DFT results

HSE06 on r2SCAN+rVV10 geometries predicts that a free-standing (010) slab of monoclinic (P21/c) Hf0.5Zr0.5O2 with 7 cation layers (clean surfaces, Hf and Zr occupying alternate lattice planes) (remark: not checked against measurements) has a surface energy (mean of both faces) of 1.39 J/m2, an energy relative to the bulk monoclinic (P21/c) phase of 328.8 meV per cation and a magnitude of the difference between its faces' vacuum levels of 0.03 eV.